DFT results

## aqueous HF + H$_{3}$O⁺ etch step on an oxidized Zr nitride surface (cluster ZrF$_{3}$-NHZr(OH)$_{3}$, Zr-N bond broken), explicit solvation by 3 extra waters, 1 molar etchant in preassociated form, bond from metal to entering group formed first
ωB97M-V/SMD//B3LYP-D4 results
remark: this method missed its lab check; includes the metal's uptake of water; the metal may hold too few waters; forms with a further bridge, which can be much lower, were left out
ΔG of the reactant complex vs. separated reactants (25 °C): -205.3 kJ/mol
ΔG of TS1 for Zr-F bond formation at 25 °C with respect to the separate reactants: -178.5 kJ/mol
free energy at 25 °C of the intermediate with the bond unbroken and a new non-aqua ligand on the metal centre, relative to the isolated reactants: -244.5 kJ/mol
ΔG‡ of the second TS (Zr–N scission with H transfer, 25 °C) measured from the separated reactants: -181.5 kJ/mol
Gibbs free energy change from the separated reactants to the product complex at 25 °C: -280.8 kJ/mol